HSE06 run on Y3RhSi3 (space group P-1, no. 2) finished: density of states within about 0.4 eV of the Fermi level = 0.433 states/eV per atom
MS-B86bl run on SrZrO3 (space group C2/c), (010) surface, 10.0 Å film finished: computed smallest direct gap = 2.723 eV
PBEsol run on Ti5C3P2 (space group R-3m), neutral H interstitial, 40-atom cell finished: density of states within about 0.4 eV of the Fermi level = 0.402 states/eV per atom
r²SCAN run on ordered CaGe0.5Si0.5N2 (space group I-4, no. 82), bismuth atom occupying a silicon lattice site, 1 in 4 (remark: doubtful) finished: substitution energy = 7.0 eV
r²SCAN run on Ta2Al3, (100) film, about 9 Å thick finished: computed band gap = 0.0 eV
LAK run on rock-salt lead sulfide, tantalum atom occupying a lead lattice site, 1 in 16 (remark: doubtful: it includes the strain energy of another functional's geometry) finished: substitution energy = 2.6 eV
HSEsol run on YIrSi (space group Pnma, no. 62), (010) slab, 8.4 Å film finished: computed band gap = 0.0 eV [experimental value: bulk YIrSi (Pnma): band gap = 0 eV (a metal, no gap)]
r2SCAN+D4 run on ordered Hg0.4Zn0.6Se0.8Te0.2 (space group R3m, no. 160), (010) slab, 6.3 Å film finished: computed band gap = 1.5 eV
r²SCAN run on Ni2AuIn2 (space group P3m1, no. 156), silver atom occupying a nickel lattice site (next to 6 Au, 2 In and 3 Ni), 1 in 12 finished: lattice constant a = 4.337 Å, lattice constant c = 10.60 Å, mean distance from the doped site to its 11 nearest neighbours = 2.808 Å, change in volume per atom = 1.982 %
r²SCAN run on cadmium telluride (space group Pnma, no. 62), (001) slab, 15.3 Å film finished: surface energy = 0.2 J/m2
PBEsol run on AlSiCN (space group P3m1, no. 156), bismuth atom occupying a silicon lattice site, 1 in 18 finished: net spin moment of the cell = 0.978 μB, largest spin moment on one atom = 0.173 μB
BEEF-vdW run on MgSc2InN (space group P4/mmm, no. 123), neutral indium on the scandium site, 30-atom cell, from the pure elements (remark: doubtful: it includes the strain energy of another functional's geometry) finished: formation energy = 3.0 eV